4H-SiC (P63mc), Ca on Si's site, 4H polytype, quasi-cubic (k) Si site, charge +1, 3 unpaired electrons / r2SCAN + T-matrix (remark: not checked against measurements; the defect's scattering is probably a little low; a weak resonance can come from the cell's size; leaves out scattering by the defect's spin or reorientation) / resonant frequency of phonon–defect scattering 4.0 THz